Calculated properties

LDA predicts that the perovskite phase of KNbO3 ((001) film at -1% biaxial strain, space group P4mm, pseudocubic axes a ≤ b) (remark: not checked against measurements; functionals give different space groups) has a polar displacement parallel to a averaged over niobium sites of 0.000 angstrom, a site-averaged Nb polar displacement δb of 0.000 angstrom and a mean Nb polar displacement ⟨uc⟩ of 0.143 angstrom.